Within DFT (r2SCAN), a neutral In-site vacancy (VIn) in InCa2N [Cmcm] (In-rich) is found to have a defect formation energy (no ionic relaxation) of 1.48 eV.